Computed values

NiSi in Pnma, No. 62, Ca_Si
functional: r2SCAN
QTAIM atomic charge q(Ca): 1.22 e
μ(Ca): 0 Bohr magnetons
defect relaxation volume: 12.2 Å^3
d_min(Ca-Ni): 2.50 Å
d_min(Ca-Si): 2.83 Å

baddeleyite (ZrO2), Ga_Zr-Ga_Zr complex, charge 0, atom: Ga with 6 O at 1.88 to 2.40 Å, part of the defect
functional: HSE06 ΔSCF on r2SCAN geometries
remark: such values missed their lab check, which had only other elements
ΔE_B(Ga 2p) relative to Ga_Zr (q = -1): -0.01 eV

Rh(111) (clean surface), Cl atom (bonded to Ga, and to Rh of the surface; one of 2 alike) of intact adsorbed GaCl3, surface concentration Γ = 1.01 nm⁻²
functional: r2SCAN+rVV10
remark: at best metastable, as a reacted form is lower
Cl–Ga bond length: 2.36 Å
d(Cl–Rh_surf): 2.40 Å
z coordinate relative to the highest non-hydrogen atom of the slab without adsorbate: 2.5 Å

Ga substituting for Ag at the Σ9 (221)[1-10] symmetric tilt grain boundary in fcc Ag, one Ga atom per 0.51 nm² of boundary, pulled along its normal at 0 K with the lateral lattice held, 80-site bicrystal 5.8 Å across at its narrowest with boundaries 14 Å apart, strain counted from the clean bicrystal's length, tension positive
functional: r2SCAN
remark: a rearranged structure's, as it has already given way in part
axial stress at an applied strain of 12%: 7.2 GPa
axial stress at an applied strain of 15%: 7.8 GPa
axial stress at an applied strain of 16.5%: 8.4 GPa
axial stress at an applied strain of 17.25%: 8.6 GPa

cubic diamond (C), Mg_C-O_C complex, charge -1, spin 1/2, about Cs symmetry, nucleus: C with 4 C at 1.53 to 1.55 Å, 2.34 Å from the atom with the most spin
functional: PBEsol on HSE06 geometries
isotropic ¹³C hyperfine coupling constant: 24.2 MHz
¹³C anisotropic hyperfine parameter b (A∥ = a + 2b): 2.88 MHz
Voronoi spin population of the atom: 0.025 electrons

formation of 2 carbon adatoms from surface-bound C2 on the iridium (100) face
functional: optB88-vdW//rev-vdW-DF2
remark: not checked against measurements
surface reaction energy ΔE, each adsorbate in its own cell: -1.07 eV

gaseous AlMe2(iPr-amd), name: (N,N'-diisopropylacetamidinato)dimethylaluminium
functional: G0W0@ωB97X-D3(BJ)//ωB97X-D3(BJ)
remark: not checked against measurements
binding energy of occupied level 20 counted down from the HOMO, degenerate levels counted once: 19.0 eV
binding energy of occupied level 21 counted down from the HOMO, degenerate levels counted once: 20.4 eV
binding energy of occupied level 22 counted down from the HOMO, degenerate levels counted once: 21.0 eV
binding energy of occupied level 23 counted down from the HOMO, degenerate levels counted once: 22.4 eV
binding energy of occupied level 24 counted down from the HOMO, degenerate levels counted once: 23.7 eV
binding energy of occupied level 25 counted down from the HOMO, degenerate levels counted once: 23.8 eV

a-Ga-Zn-O (cation ratio Ga:Zn = 1:2), O atom (neighbours Ga at 1.85 Å (which has 4 O), Zn at 1.94 Å (4 O), Zn at 1.94 Å (4 O), Zn at 2.32 Å (3 O); 2.58 Å from the defect) at an O vacancy holding one H (charge -1; as H on metal; the missing O was bonded to 1 Ga and 2 Zn; nearest metals Zn at 1.5 Å, Ga at 1.6 Å, Zn at 1.9 Å, Ga at 3.2 Å and Zn at 3.2 Å)
functional: r2SCAN
remark: such values missed their lab check; a learned potential made the glass; metals trap two of the electrons, and in HSE06 such forms are almost never as stable as charge +1
¹⁷O quadrupolar coupling constant C_Q: 3.71 MHz
quadrupolar asymmetry: 0.56

ordered Ga0.125Al0.875N in Cm, No. 8, Ir_Ga, alloy with ordered site occupancies
functional: DD-RSH-CAM
remark: spin-orbit coupling matters here, and is left out; less sure for a partly filled d or f shell
(+2/+1) CTL above the VBM: 2.00 eV
(+2/+1) CTL below the CBM: 3.98 eV
(+1/0) CTL above the VBM: 2.66 eV
(+1/0) CTL below the CBM: 3.33 eV
(0/−1) CTL above the VBM: 3.50 eV
(0/−1) CTL below the CBM: 2.49 eV

beta-Ga2O3, C_O-Va_O complex, at O sites with 3 Ga neighbors (average 1.91 Å) and 4 Ga neighbors (average 2.01 Å), spin moment 1 μB in the -1 charge state and 0 μB in the -2 charge state, with the -2 charge state in a metastable structure
functional: HSE06 + one-dimensional multiphonon theory
remark: one charge is never the lowest (negative U); such values missed their lab check badly, and real capture can be far faster
direct nonradiative multiphonon electron capture cross section at T = 300 K, initial charge state -1: 4e-17 cm²
direct nonradiative multiphonon electron capture cross section at T = 150 K, initial charge state -1: 1.5e-18 cm²
direct nonradiative multiphonon electron capture cross section at T = 450 K, initial charge state -1: 1.8e-16 cm²
electron capture coefficient C_n at 300 K by direct multiphonon capture, initial charge state -1: 9.1e-10 cm³/s
E_a of the electron capture cross section around 300 K, defect initially in charge state -1: 0.11 eV

monoclinic As2Se3 in P21/c, No. 14, Pd_As, Wyckoff position 4e, coordinated by 3 Se at 2.42 Å on average
functional: DD-RSH-CAM
most positive thermodynamically stable charge state: 1 e

4H polytype SiC(11-20), adsorbed I coverage 1.9 nm⁻² on the initially clean surface, in-plane supercell area: 1.07 nm2
functional: r2SCAN+rVV10
remark: this method missed its lab check on level shifts
vacuum level shift relative to the unmodified surface, referenced to the electrostatic potential deep in the slab: -0.15 eV